* L12 Ag3Mg (Pm-3m), (111) surface, 4.8 Å film: CHGNet 0.3.0 (machine-learned potential) γ_surf 0.37 J m-2
* epsilon-Ag3Sn(100) slab, 7.3 Å thick film: PBE γ_surf 0.58 J m-2
* Cu2La(10-11) slab (P6/mmm, hexagonal), 13.2 Å thick film: MS2 (remark: doubtful: it includes the strain energy of another functional's geometry) γ_surf 1.05 J m-2
* L10 FeNi(110) slab, 5.2 Å thick film: PBEsol γ_surf 2.78 J m-2